Q: What does PET-MAD-S 1.6 (machine-learned potential) give for trigonal ordered Cd0.25Zn0.75Se [P3m1]?
A: The C44 is 20.14 GPa.

Experiment gives PtS2 (P-3m1) a formation enthalpy of -110.9 kJ/mol (hexagonal, 298 K).
Task: estimate the PBE+D3(BJ) result for trigonal PtS2 [P-3m1].
Answer: heat of formation -0.46 eV per atom

Task: estimate the r²SCAN result for orthorhombic NbRuO4 [Cmmm] (+0.5% biaxial strain in the (010) plane).
Answer: E_strained − E_unstrained 1.008 meV/atom and mean in-plane normal stress in the tension-positive convention 3.273 GPa

Task: estimate the GGA-PBE result for BaPbHf2O6 [Pmm2].
Answer: volume per atom 14.6 Å3/atom